First-principles data

According to DFT-r2SCAN, N occupying the oxygen site in amorphous 3:1:1 In-Ga-Zn oxide (at an O site originally bonded to In at 2.03 Å, In at 2.06 Å, In at 2.09 Å, Fermi level at the conduction band minimum, against ½N2 and ½O2) (remark: a learned potential made the glass; not checked against measurements, and a related check on crystals missed; one site in one model) has a formation energy (charge +1) of 4.86 eV and a formation energy (charge -1) of 4.79 eV.

According to DFT-PBEsol, the band of the umbrella of GeH3 bonded to Ge (one mode per cell) at the reacting site after the step GeH4(g) → GeH3* + H* (at two bonded surface atoms (bare Ge and bare Ge)) on otherwise hydrogen-covered germanium (110) face (1.4 nm² cell) (remark: the product may have lower forms) has a harmonic wavenumber of 726 cm-1.

At the r2SCAN+rVV10 level, the reaction In* + 3 F* + 2 CH3OH(g) → In vacancy + InF(OCH3)2(g) + 2 HF(g) at a top In atom (originally bonded to 6 F) on InF3(01-12) (1.17 nm² cell) (remark: this method missed its lab check on which materials etch) shows an overall reaction energy per atom removed of 5.69 eV.

At the LAK on r2SCAN geometries level, an In atom (bonded to 5 O; 3.46 Å from the defect) at an O vacancy holding one H (charge +1; as H on metal; the missing O was bonded to 2 In and 1 Ga; nearest metals Ga at 1.8 Å, In at 2.3 Å, In at 2.7 Å, Zn at 3.2 Å and In at 3.5 Å) in a-InGaZnO4 at a low density of 4.75 g/cm³ (remark: such values missed their lab check, which had only other elements; a learned potential made the glass) shows a quadrupole coupling C_Q of ¹¹⁵In of -123 MHz.

At the CCSD(T)//ωB97X-D3(BJ) level, dissociative electron capture by HfI to give Hf + I⁻ in the gas phase (remark: not checked against measurements; an atom's spin-orbit lowering may be too small) shows a thermochemical threshold energy at 0 K of 0.51 eV.

At the LAK + Boltzmann transport with a constant mean free path level, Al9Ni2Sr (P6/mmm) (r2SCAN structure) (remark: the same calculation in r2SCAN missed its lab check; the mean Hall coefficient's sign depends on the scattering that is assumed) shows an ordinary weak-field Hall coefficient at 295 K (negative if electron-like) (field along a) of -1.52 ×10⁻¹⁰ m³/C, an ordinary weak-field Hall coefficient at 295 K (negative if electron-like) (field along c) of -1.89 ×10⁻¹⁰ m³/C and an ordinary weak-field Hall coefficient at 295 K (negative if electron-like) (averaged over directions) of -1.64 ×10⁻¹⁰ m³/C.

At the ωB97M-V//ωB97X-D3(BJ) level, the gas-phase dissociative electron attachment e⁻ + AlH(OSiMe3) → Al(OSiMe3) + H⁻ (remark: not checked against measurements) shows a thermochemical threshold energy at 0 K of 0.52 eV.

At the rev-vdW-DF2 level, cyclo[CH(SiCl3)CHCHCHCH]/PtSi(011), Si-terminated (axes b < a < c) shows a shortest bond from adsorbate C to surface Si of 1.95 Å, a Cl-Si bond length within the adsorbate of 2.05 Å, a Si-C bond length within the adsorbate of 1.87 Å and a longest C-C bond length within the adsorbate of 1.56 Å.

At the DFT-r2SCAN level, Co at the coincidence interface of Ru(0001) with N-terminated TiN(111) (one solute atom per 1.01 nm², matched at 16:13 surface cells, rotated by 13.9°, TiN strained by 0.3% and 0.3%) (remark: this method missed its lab check; an idealized interface, with no sites tried inside the TiN) shows a Rice-Wang change in the work of separation per solute atom (negative if embrittling) (solute on the TiN fracture surface) of -0.59 eV and a change in the work of separation per area (solute on the TiN fracture surface) of -0.09 J/m².

According to ωB97M-V//ωB97X-D3(BJ), gaseous Ru(CO)3(PF3) (name: tricarbonyl(trifluorophosphine)ruthenium) has a Ru 4d share of the orbital emptied by vertical ionization of 61 %, a C 2p share of the orbital emptied by vertical ionization of 12 %, a O 2p share of the orbital emptied by vertical ionization of 9 %, a P 3p share of the orbital emptied by vertical ionization of 5 %, a P 3s share of the orbital emptied by vertical ionization of 4 % and a root-mean-square radius of the orbital emptied by vertical ionization of 1.7 Å.

According to DFT-r2SCAN, ZrO2:In (Pca2₁, 6.25% cation-site substitution, 1.56% of O sites vacant for charge balance) ((111) film at +2% biaxial strain, one quasi-random Zr30In2O63 cell, single domain, axis 1 the long one and 3 along the polarization as counted from fluorite) (remark: not checked against measurements) has a piezoelectric constant d33,f of a clamped film (along its normal) of 0.27 pm/V.

According to rev-vdW-DF2, the band of the rock of CH3 bonded to C (mixed with the bend of CH bonded to two C and Hf; the higher in wavenumber of 2 such; 3 modes per cell) at the reacting site after the step O-H* + Hf(MeCp)2Me(OMe) → O-Hf(MeCp)2(OMe)* + CH4 on α-cristobalite SiO2(101) with 4.9 single silanols per nm² (1.6 nm² cell) (remark: not checked against measurements; the product may have lower forms) has an infrared intensity (per cell, field normal to the surface) of 31 km/mol.

According to r2SCAN ΔSCF, a vacancy–vacancy defect pair (V_P–V_In) in indium monophosphide (charge -2, atom: In with 3 P at 2.61 to 2.67 Å and 1 In at 3.15 Å, 2.1 Å from the defect) (remark: such values missed their lab check, which had only other elements; one k-point can split like atoms by about 0.3 eV) has a core-level In 3d binding-energy shift (relative to the perfect crystal) of -0.45 eV, an initial-state part of the In 3d shift (relative to the perfect crystal) of -0.29 eV and a final-state (screening) part of the In 3d shift (relative to the perfect crystal) of -0.16 eV.

According to r2SCAN+rVV10//rev-vdW-DF2, CH3NHCCH(ads) on CoAl(110) with Al/Co termination (remark: the same calculation in rev-vdW-DF2 missed its lab check; the slab's lower magnetic state isn't used) has an adsorption energy (negative if bound) of -3.71 eV and a formation energy (against CH4(g), NH3(g) and H2(g)) of 2.87 eV.

According to transition-state theory on rev-vdW-DF2//r2SCAN+rVV10, the reaction RuCp2 → Ru(C5H5)* + C5H5* (RuCp2 = bis(cyclopentadienyl)ruthenium) on bare Pt(111) surface (1.07 nm² cell, gas at 10 Pa) (remark: this method missed its lab check on sticking probabilities; a higher saddle may lie on the way; crowded by its periodic images; its electronic state is in doubt; the adsorbed molecule has a nearly broken bond) has a log10 of the net rate per site in s⁻¹, ignoring competing reactions (150 °C) of 4.2, a log10 of the net rate per site in s⁻¹, ignoring competing reactions (250 °C) of 4.0, a log10 of the net rate per site in s⁻¹, ignoring competing reactions (350 °C) of 3.5 and a log10 of the net rate per site in s⁻¹, ignoring competing reactions (450 °C) of 1.8.

According to transition-state theory on rev-vdW-DF2//r2SCAN+rVV10, the reaction HfCl4 → HfCl3* + Cl* at a full inhibitor layer of pentanenitrile (bound by BuCN → C5H8N* + ½ H2; 2.7 per nm²) on bare W(110) (1.48 nm² cell, gas at 10 Pa) (remark: not checked against measurements; from a constrained structure, not a true saddle; the top may be a constrained point on the way into the layer; with estimated vibrations) has a Arrhenius activation energy of the reaction from the adsorbed state (250 °C) of 0.36 eV, a log10 of the rate constant of the reaction from the adsorbed state in s⁻¹ (250 °C) of 8.6, a log10 of the reverse rate constant in s⁻¹ (250 °C) of 6.8 and a log10 of the forward rate per site in s⁻¹, ignoring the reverse reaction (250 °C) of -1.0.